Simulation summary

Within harmonic free energies on optB88-vdW//rev-vdW-DF2, H adatom overlayer on Hf/N-terminated HfN(100) (surface cell area 1.03 nm²) (remark: not checked against measurements; rough, and ignores reactions) is found to have an equilibrium coverage at 200 °C and 10 Pa H₂ of 0.0 per nm², an equilibrium coverage at 300 °C and 10 Pa H₂ of 0.0 per nm² and an equilibrium coverage at 400 °C and 10 Pa H₂ of 0.0 per nm².
Within HSE06 on r2SCAN+rVV10 geometries, SrTiO₃ crystallized in a perovskite lattice ((110) film coherently strained to SrRuO₃, space group Cc) (remark: not checked against measurements; its symmetry isn't settled) is found to have a theoretical band gap of 3.51 eV.
Si diffusion via vacancies in Ti in P6₃/mmc, no. 194 (substitutional on the Ti site, paired with V_Ti) was studied in optB86b-vdW on r2SCAN geometries (remark: the same calculation in r2SCAN missed its lab check on differences between solutes), where its activation energy of diffusion with equilibrium vacancies equals 3.17 eV and its activation energy of diffusion at a fixed vacancy concentration equals 0.99 eV.
The reaction SiHCl(g) + H* → SiH2Cl* (insertion in a surface bond) at a surface Si atom on hydrogen-terminated 4H-SiC(0001) surface (0.98 nm² surface cell) was studied in transition-state theory on r2SCAN+rVV10 (remark: not checked against measurements), where its log10 of the number of barrier crossings per second per free site from the gas at 1 Torr, 1100 °C equals 2.4, its log10 of the number of barrier crossings per second per free site from the gas at 1 Torr, 1350 °C equals 2.4, its log10 of the number of barrier crossings per second per free site from the gas at 1 Torr, 1600 °C equals 2.4, its log10 k_ads→TS (k in s⁻¹) at 1100 °C equals 11.2 and its log10 k_ads→TS (k in s⁻¹) at 1350 °C equals 11.3.